Relaxed structures from a DFT study of BaF2 (Fm-3m); fluorite-type structure, in tension along [111]

They can include metastable forms, forms that only their symmetry keeps from distorting, and reference structures, such as a clean host or a free molecule. Many lattices were held, and may come from another functional.

The crystal (BaF2), relaxed in r2SCAN with its tensile strain held at 1% and its other strains free:
{"group": "R-3m", "cell": {"a": 4.366, "c": 10.836}, "sites": [["Ba", "3a", 0, 0, 0], ["F", "6c", 0, 0, 0.2492]]}

The crystal (BaF2), relaxed in r2SCAN with its tensile strain held at 2.5% and its other strains free:
{"group": "R-3m", "cell": {"a": 4.347, "c": 10.997}, "sites": [["Ba", "3a", 0, 0, 0], ["F", "6c", 0, 0, 0.2481]]}

The crystal (BaF2), relaxed in r2SCAN with its tensile strain held at 5% and its other strains free:
{"group": "R-3m", "cell": {"a": 4.318, "c": 11.266}, "sites": [["Ba", "3a", 0, 0, 0], ["F", "6c", 0, 0, 0.2469]]}

The crystal (BaF2), relaxed in r2SCAN with its tensile strain held at 7.5% and its other strains free:
{"group": "R-3m", "cell": {"a": 4.291, "c": 11.534}, "sites": [["Ba", "3a", 0, 0, 0], ["F", "6c", 0, 0, 0.2464]]}

The crystal (BaF2), relaxed in r2SCAN with its tensile strain held at 10% and its other strains free:
{"group": "R-3m", "cell": {"a": 4.268, "c": 11.802}, "sites": [["Ba", "3a", 0, 0, 0], ["F", "6c", 0, 0, 0.2467]]}

The crystal (BaF2), relaxed in r2SCAN with its tensile strain held at 12.5% and its other strains free:
{"group": "R-3m", "cell": {"a": 4.249, "c": 12.07}, "sites": [["Ba", "3a", 0, 0, 0], ["F", "6c", 0, 0, 0.2476]]}

The crystal (BaF2), relaxed in r2SCAN with its tensile strain held at 17.5% and its other strains free:
{"group": "R-3m", "cell": {"a": 4.223, "c": 12.607}, "sites": [["Ba", "3a", 0, 0, 0], ["F", "6c", 0, 0, 0.2509]]}

The crystal (BaF2), relaxed in r2SCAN with its tensile strain held at 20% and its other strains free:
{"group": "R-3m", "cell": {"a": 4.216, "c": 12.875}, "sites": [["Ba", "3a", 0, 0, 0], ["F", "6c", 0, 0, 0.253]]}

The crystal (BaF2), relaxed in r2SCAN with its tensile strain held at 15% and its other strains free:
{"group": "R-3m", "cell": {"a": 4.235, "c": 12.338}, "sites": [["Ba", "3a", 0, 0, 0], ["F", "6c", 0, 0, 0.2491]]}

The crystal (BaF2), relaxed in PBEsol with its tensile strain held at 1% and its other strains free:
{"group": "R-3m", "cell": {"a": 4.327, "c": 10.74}, "sites": [["Ba", "3a", 0, 0, 0], ["F", "6c", 0, 0, 0.2492]]}

The crystal (BaF2), relaxed in PBEsol with its tensile strain held at 2.5% and its other strains free:
{"group": "R-3m", "cell": {"a": 4.308, "c": 10.899}, "sites": [["Ba", "3a", 0, 0, 0], ["F", "6c", 0, 0, 0.2481]]}

The crystal (BaF2), relaxed in PBEsol with its tensile strain held at 5% and its other strains free:
{"group": "R-3m", "cell": {"a": 4.279, "c": 11.165}, "sites": [["Ba", "3a", 0, 0, 0], ["F", "6c", 0, 0, 0.2471]]}

The crystal (BaF2), relaxed in PBEsol with its tensile strain held at 7.5% and its other strains free:
{"group": "R-3m", "cell": {"a": 4.252, "c": 11.431}, "sites": [["Ba", "3a", 0, 0, 0], ["F", "6c", 0, 0, 0.2468]]}

The crystal (BaF2), relaxed in PBEsol with its tensile strain held at 10% and its other strains free:
{"group": "R-3m", "cell": {"a": 4.229, "c": 11.697}, "sites": [["Ba", "3a", 0, 0, 0], ["F", "6c", 0, 0, 0.2472]]}

The crystal (BaF2), relaxed in PBEsol with its tensile strain held at 12.5% and its other strains free:
{"group": "R-3m", "cell": {"a": 4.211, "c": 11.963}, "sites": [["Ba", "3a", 0, 0, 0], ["F", "6c", 0, 0, 0.2483]]}

The crystal (BaF2), relaxed in PBEsol with its tensile strain held at 17.5% and its other strains free:
{"group": "R-3m", "cell": {"a": 4.186, "c": 12.494}, "sites": [["Ba", "3a", 0, 0, 0], ["F", "6c", 0, 0, 0.2518]]}

The crystal (BaF2), relaxed in PBEsol with its tensile strain held at 15% and its other strains free:
{"group": "R-3m", "cell": {"a": 4.197, "c": 12.228}, "sites": [["Ba", "3a", 0, 0, 0], ["F", "6c", 0, 0, 0.2499]]}

The crystal (BaF2), relaxed in RPBE with its tensile strain held at 1% and its other strains free:
{"group": "R-3m", "cell": {"a": 4.483, "c": 11.125}, "sites": [["Ba", "3a", 0, 0, 0], ["F", "6c", 0, 0, 0.2496]]}

The crystal (BaF2), relaxed in RPBE with its tensile strain held at 2.5% and its other strains free:
{"group": "R-3m", "cell": {"a": 4.464, "c": 11.29}, "sites": [["Ba", "3a", 0, 0, 0], ["F", "6c", 0, 0, 0.249]]}

The crystal (BaF2), relaxed in RPBE with its tensile strain held at 5% and its other strains free:
{"group": "R-3m", "cell": {"a": 4.433, "c": 11.565}, "sites": [["Ba", "3a", 0, 0, 0], ["F", "6c", 0, 0, 0.2489]]}

The crystal (BaF2), relaxed in RPBE with its tensile strain held at 7.5% and its other strains free:
{"group": "R-3m", "cell": {"a": 4.407, "c": 11.841}, "sites": [["Ba", "3a", 0, 0, 0], ["F", "6c", 0, 0, 0.2494]]}

The crystal (BaF2), relaxed in RPBE with its tensile strain held at 10% and its other strains free:
{"group": "R-3m", "cell": {"a": 4.384, "c": 12.116}, "sites": [["Ba", "3a", 0, 0, 0], ["F", "6c", 0, 0, 0.2504]]}

The crystal (BaF2), relaxed in RPBE with its tensile strain held at 11.25% and its other strains free:
{"group": "R-3m", "cell": {"a": 4.374, "c": 12.254}, "sites": [["Ba", "3a", 0, 0, 0], ["F", "6c", 0, 0, 0.251]]}

The crystal (BaF2), relaxed in RPBE with its tensile strain held at 15% and its other strains free:
{"group": "R-3m", "cell": {"a": 4.351, "c": 12.667}, "sites": [["Ba", "3a", 0, 0, 0], ["F", "6c", 0, 0, 0.2534]]}

The crystal (BaF2), relaxed in RPBE with its tensile strain held at 17.5% and its other strains free:
{"group": "R-3m", "cell": {"a": 4.337, "c": 12.942}, "sites": [["Ba", "3a", 0, 0, 0], ["F", "6c", 0, 0, 0.2551]]}

The crystal (BaF2), relaxed in RPBE with its tensile strain held at 12.5% and its other strains free:
{"group": "R-3m", "cell": {"a": 4.366, "c": 12.391}, "sites": [["Ba", "3a", 0, 0, 0], ["F", "6c", 0, 0, 0.2518]]}
